Cs2SrMnBr6 (Fm-3m) / MACE-MPA-0 (machine-learned potential) / v_L (polycrystal) 3.004 km s⁻¹ / aggregate shear-wave velocity V_S 1.588 km s⁻¹ / θ_D from the mean sound velocity 157.7 K
AuV (P4/nmm), at a pressure of 4 GPa / r2SCAN (remark: without LO-TO splitting) / highest Γ-point phonon frequency 294 cm^-1
BaPt3 (R-3m) / PBEsol / mean density of states in a window of roughly ±0.2 eV centred on E_F 0.530 states/eV per atom / G_VRH 35.20 GPa / isotropic Young's modulus in the Voigt–Reuss–Hill (VRH) scheme 93.09 GPa / C11 279.1 GPa / C12 83.18 GPa / C13 4.22 GPa
MoTa4 (R-3m) / MACE-MPA-0 (machine-learned potential) (remark: without LO-TO splitting) / highest Γ-point phonon frequency 177 cm^-1
ordered SrScIn0.75Ga0.25 (I4mm), uniaxial strain ∥ [110]: +2% / PET-OMat-S (machine-learned potential) (remark: without LO-TO splitting) / highest Γ-point phonon frequency 210 cm^-1
Au3Cu2 (Immm) / r2SCAN / volume 15.2 A^3/atom
Al2Te5 (Cmc21) / LDA / volume 31.2 A^3/atom
Au2Si2Y (I4/mmm), shear strain of +2.25% between the [110] and [001] directions / PET-MAD-S 1.6 (machine-learned potential) / E_strain 0.975 meV/atom / shear stress 0.824 GPa
CdGeLi2Se2Te2 (Fmm2), +2% (010) biaxial strain, out-of-plane dimension fixed / r2SCAN (remark: without LO-TO splitting) / highest Γ-point phonon frequency 330 cm^-1
ordered Sr0.75Ca0.25O (Pm-3m) / PBEsol / average ε_∞ 3.876 / directionally averaged long-wavelength refractive index 1.969 / refractive index difference n_e − n_o 0.000
InGaS2 (R3m), +0.5% uniaxial strain along [0001] / HSE06+D3(BJ) / volume 23.1 A^3/atom
Rh2ZnAl (P4/mmm) / PBEsol / formation energy per atom -0.79 eV per atom
BaCa3Se4 (P4/mmm) / PET-MAD-S 1.6 (machine-learned potential) / G_VRH 30.80 GPa / isotropic Young's modulus in the Voigt–Reuss–Hill (VRH) scheme 75.94 GPa / C11 84.63 GPa / C12 37.39 GPa / C13 18.61 GPa / C33 107.9 GPa
Al6GaSb7 (I-4m2) / PBEsol / lowest optical-branch frequency at the BZ center (negative for an imaginary mode) 37.99 cm^-1
ordered InAs0.4Sb0.6 (Imm2) / GAM / volume 35.4 A^3/atom
Al5InP3Sb3 (P3m1) / MACE-MPA-0 (machine-learned potential) / B_0 64 GPa